First-principles data

A neutral Ge vacancy (site 2 of 2) in ScGe2SbTe5 [P3m1] (36-atom cell, from the pure elements) was studied in LDA (remark: doubtful: it includes the strain energy of another functional's geometry), where its formation energy E_f equals 0.56 eV.
Neutral F in an interstitial position in magnesium manganese oxide MgMn4O6 [P-1, #2] (33-atom cell, from the pure elements) was studied in PBEsol, where its formation energy E_f equals -2.34 eV.
Within MACE-MPA-0 (machine-learned potential), a neutral Cs vacancy in cesium vanadium bromide CsVBr3 [P63/mmc, #194] (30-atom cell, from the pure elements) (remark: not the ground state) is found to have a formation energy E_f of 2.25 eV.
Within LAK, a neutral Al vacancy in sodium aluminum phosphide Na3AlP2 [C2/c, #15] (24-atom cell, from the pure elements) (remark: doubtful: it includes the strain energy of another functional's geometry) is found to have a formation energy E_f of 4.57 eV.
A neutral P antisite on the Be site in BeK4PAs [R3m, #160] (28-atom cell, from the pure elements) was studied in PBE+D3 (remark: doubtful: it includes the strain energy of another functional's geometry), where its formation energy E_f equals 0.09 eV.
A neutral In vacancy in CuAu-ordered AlInAs2 [P-4m2, #115] (under -2.4% of biaxial strain in the (001) plane, 32-atom cell, from the pure elements) was studied in MACE-MPA-0 (machine-learned potential), where its formation energy E_f equals 1.76 eV.
Within PBEsol, a neutral Zr vacancy in ZrW2 [I41/amd] (under -2.4% of biaxial strain in the (001) plane, 24-atom cell, W-rich) (remark: doubtful: it includes the strain energy of another functional's geometry) is found to have a formation energy E_f of 6.37 eV.
A neutral Sc vacancy (site 3 of 4) in scandium indium nitride Sc4In3N7 [Cm, #8] (42-atom cell, from the pure elements) was studied in SevenNet-0 (machine-learned potential), where its formation energy E_f equals 6.14 eV.
Within PBE, a neutral Al antisite on the Sn site in SnAlN2H [P-6m2, #187] (30-atom cell, from the pure elements) (remark: doubtful: it includes the strain energy of another functional's geometry) is found to have a formation energy E_f of -1.11 eV.
A neutral Si vacancy (next to 5 Si, 3 Ta and 2 W) in tantalum tungsten silicide TaWSi4 [C2/m, #12] (36-atom cell, from the pure elements) was studied in PBEsol, where its formation energy E_f equals 3.23 eV.
Within PBE+D3, a neutral Se vacancy (site 6 of 7) in Ga8Se7S [P1, #1] (32-atom cell, from the pure elements) (remark: doubtful: it includes the strain energy of another functional's geometry) is found to have a formation energy E_f of 2.81 eV.
A neutral Nb vacancy in TiNbSi4 [Amm2] (30-atom cell, from the pure elements) was studied in AM05 (remark: doubtful: it includes the strain energy of another functional's geometry), where its formation energy E_f equals 2.05 eV.
Within PBE, neutral interstitial As in In3GaPAs3 [Amm2, #38] (32-atom cell, from the pure elements) is found to have a formation energy E_f of 2.42 eV.
A neutral In-on-Ga antisite (6-fold site) in InGaO3 [Cm] (30-atom cell, from the pure elements) was studied in PBEsol, where its formation energy E_f equals 0.62 eV.
A neutral Cd vacancy in cadmium mercury telluride CdHgTe2 [P3m1, #156] (36-atom cell, from the pure elements) was studied in PBE (remark: doubtful: it includes the strain energy of another functional's geometry), where its formation energy E_f equals 1.57 eV.
A neutral Ni antisite on the Au site in intermetallic NiAu [R-3m, #166] (32-atom cell, Au-rich) was studied in PBE, where its formation energy E_f equals -0.38 eV.
A neutral Mg vacancy in half-Heusler SnCuMg (24-atom cell, from the pure elements) was studied in PBEsol (remark: doubtful), where its formation energy E_f equals 1.87 eV.
Within r2SCAN+SOC, a neutral In vacancy (site 2 of 2) in indium gallium antimonide In2GaSb3 [P3m1, #156] (24-atom cell, from the pure elements) (remark: doubtful: it includes the strain energy of another functional's geometry) is found to have a formation energy E_f of 2.63 eV.
Within PBEsol, a neutral Ni vacancy (next to 4 Fe, 4 Ni and 4 Pd) in intermetallic MnFePd3Ni3 [P-4m2, #115] (32-atom cell, from the pure elements) is found to have a formation energy E_f of 1.74 eV.
Within PW91, a neutral O vacancy (site 1 of 2) in HfZrSi2O8 [I-4m2] (36-atom cell, from the pure elements) (remark: doubtful: it includes the strain energy of another functional's geometry) is found to have a formation energy E_f of 5.61 eV.
Within LDA, a neutral Zn vacancy (site 1 of 2) in Zn3SiGe2N6 [C2/m, #12] (36-atom cell, from the pure elements) (remark: doubtful: it includes the strain energy of another functional's geometry) is found to have a formation energy E_f of 2.20 eV.
Within SevenNet-l3i5 (machine-learned potential), neutral F in an interstitial position in 2H-silicon carbide (48-atom cell, Si-rich) is found to have a formation energy E_f of 1.34 eV.
Within PET-OMat-S (machine-learned potential), a neutral Mo-on-V antisite in VMoN2 [P-3m1] (36-atom cell, from the pure elements) is found to have a formation energy E_f of 1.33 eV.
A neutral Ge vacancy (site 3 of 3) in Ge3Si [P-6m2, #187] (32-atom cell, Ge-rich) was studied in LDA (remark: doubtful: it includes the strain energy of another functional's geometry), where its formation energy E_f equals 2.40 eV.
Within PBE+D3(BJ), a neutral Se vacancy (site 2 of 3) in Ga2In2Se3Te [P3m1, #156] (under -3% of biaxial strain in the (0001) plane (on the ordered crystal's own axes), 32-atom cell, from the pure elements) is found to have a formation energy E_f of 1.88 eV.
A neutral S antisite on the Sn site in shandite-type SnInCo3S2 (28-atom cell, from the pure elements) was studied in PBE (remark: doubtful: it includes the strain energy of another functional's geometry), where its formation energy E_f equals 1.01 eV.
A neutral Ta vacancy in TaMo3N4 [P-3m1] (32-atom cell, from the pure elements) was studied in PBE, where its formation energy E_f equals 0.62 eV.
Within PBEsol, a neutral Sc vacancy in ScZrGa2Ge2 [Amm2] (36-atom cell, from the pure elements) is found to have a formation energy E_f of 2.80 eV.
A neutral N vacancy (site 8 of 8) in SnGe3Si2N8 [Pm] (28-atom cell, from the pure elements) was studied in PBE, where its formation energy E_f equals 2.30 eV.
Within r²SCAN, a neutral Ta-on-Nb antisite in Ti2TaNbC4 [R3m] (32-atom cell, from the pure elements) is found to have a formation energy E_f of -0.11 eV.
A neutral Mo vacancy in 2H-molybdenum disulfide (under +1% of biaxial strain in the (0001) plane, 24-atom cell, S-rich) was studied in MACE-MPA-0+D3(BJ) (machine-learned potential), where its formation energy E_f equals 2.72 eV.
A neutral Al antisite on the As site in Al6PN2As3 [P31m, #157] (36-atom cell, from the pure elements) was studied in r²SCAN, where its formation energy E_f equals 3.26 eV.